First-principles data

According to r2SCAN-D4//ωB97X-D3(BJ), the gas-phase dissociation GaMe2(SMe) → GaMe2 + SMe (remark: not checked against measurements) has a dissociation energy at 0 K of 3.48 eV. According to CCSD(T)//ωB97X-D3(BJ), the gas-phase dissociation TiH4 → TiH3 + H (remark: not checked against measurements) has a dissociation energy at 0 K of 2.38 eV. At the PBE0-D3(BJ)//ωB97X-D3(BJ) level, the gas-phase dissociation GeMe3(dmae) → GeMe2(dmae) + CH3 (dmae: 2-dimethylaminoethoxo) (remark: not checked against measurements) shows a dissociation energy at 0 K of 3.21 eV. At the r2SCAN-D4//ωB97X-D3(BJ) level, the gas-phase dissociation SiMe2Ph → SiMePh + CH3 (remark: not checked against measurements) shows a dissociation energy at 0 K of 2.77 eV.